{"formula": "amorphous-phase InGaZnO4", "case": "Ga atom (bonded to 4 O; 3.39 Å from the defect) at an O vacancy (charge +2; the missing O was bonded to 2 In and 1 Ga; nearest metals In at 2.3 Å, In at 2.5 Å, Ga at 3.0 Å, In at 3.2 Å and Ga at 3.4 Å)", "xc": "r2SCAN", "remark": "not checked against measurements; a learned potential made the glass; without the cell's charged background, about 0.2 eV higher per unit of positive charge; with the core hole its sign may differ", "initial-state Ga 1s binding energy relative to the average for gallium in the defect-free film [eV]": -0.16, "Ga 1s binding energy shift in the initial-state approximation, relative to the same atom without the defect [eV]": -0.21}